compound  functional  remark  standard deviation over sites of the effective correlation energy U [eV]
substitutional nitrogen impurity (N_O) in amorphous In-Ga-Zn-O of composition In:Ga:Zn = 1:2:1  HISS  a learned potential made the glass; not checked against measurements, and a related check on crystals missed; a single hole may be bound too weakly  0.94
substitutional nitrogen impurity (N_O) in amorphous In-Ga-Zn-O of composition In:Ga:Zn = 1:4:1  HSE06  a learned potential made the glass; not checked against measurements, and a related check on crystals missed; a single hole may be bound too weakly  0.61
a-In-Ga-Zn-O (In:Ga:Zn = 5:1:3) containing an O_i defect  HSE06 (relaxed in HSE06)  a learned potential made the glass; not checked against measurements, and a related check on crystals missed  0.34
N dopant at the O site of amorphous In-Zn-O with cation ratio In:Zn = 1:2  HSE06 (relaxed in HSE06)  a learned potential made the glass; not checked against measurements, and a related check on crystals missed  0.51